{"formula": "gaseous Co(C10H16)(C5Me5) (C10H16 has SMILES CC1=C(C)C(C)C(C)=C1C)", "case": "from the crystal with space group Pbca, 8 formula units per primitive cell, hypothetical packing copied from the Rh analogue", "xc": "r²SCAN on geometries relaxed in each spin", "energy of the S = 1 state relative to the S = 0 state [kJ/mol]": 100}